First-principles data

1. IrBi3O7 (space group Cmcm), S-on-O substitution (site 2 of 4), 1 in 28: DFT-LDA density of states within about 0.4 eV of the Fermi level 0.349 states/eV per atom
2. Pd8GaTe2 (space group P-1), (001) surface, 12.7 Å film: rev-vdW-DF2 density of states within about 0.2 eV of the Fermi level 0.461 states/eV per atom
3. Cs2KI3(11-20) slab (space group P-3m1), 10.5 Å film: EV93 ionization energy 4.98 eV
4. Hf2Pt3Se5Te5 (space group P1): r2SCAN+D3(BJ) density of states within about 0.4 eV of the Fermi level 0.284 states/eV per atom
5. CeAu4Zn2(100) slab (space group I4/mmm), 6.9 Å film: mBEEF magnetic moment 0.17 μB per atom
6. AuSn4Sb(001) slab (space group C2/c), 11.8 Å film: r²SCAN (remark: doubtful: it includes the strain energy of another functional's geometry) surface energy 0.44 J/m²
7. V3Cr(110) slab (space group P4/mmm), 8.2 Å film: r²SCAN theoretical band gap 0.00 eV
8. Ti3Fe2Ga(110) slab (space group P4/mmm), 4.1 Å film: GGA-PBEsol density of states within about 0.2 eV of the Fermi level 0.847 states/eV per atom
9. YIrSn(001) slab (space group Pnma), 11.9 Å film: HSE12s work function 3.37 eV
10. Au8In (space group C2/m): GGA-PBEsol lattice constant a 9.561 Å, lattice constant b 8.689 Å, lattice constant c 4.182 Å, density 17.94 g/cm³, mean distance to the nearest neighbour 2.867 Å, β of the conventional cell 115.7 °
11. V2CoAl (space group I4/mmm), neutral V-on-Al antisite, 32-atom cell: r2SCAN+rVV10 (remark: doubtful) net spin moment of the cell 5.193 μB
12. NiCu3Al4 (space group Cmmm): r²SCAN theoretical band gap 0.00 eV
13. MgZn3Se3Te(11-20) slab (space group R3m), 4.1 Å film: HSE ionization energy 6.39 eV
14. InGa2Te3 (space group Cm), two-dimensional (2D) nanosheet, 1 layer: r2SCAN+rVV10 electron affinity 3.52 eV
15. TiFe2Co5 (space group I4/mmm): PET-OMat-S (machine-learned potential) formation energy -0.11 eV per atom
16. CrIr5, thin film exposing the (10-10) face, about 12 Å thick ({11-20} on the underlying hexagonal axes): GGA-PBEsol work function 5.15 eV